## B2 ScCd (space group Pm3̄m)
GGA-PBE results
volume: 22.1 Å³/atom

## Nb3W2Mo2 (space group Fmm2), +0.75% biaxial strain in the (001) plane
PET-OMat-S (machine-learned potential) results
volume: 17.0 Å³/atom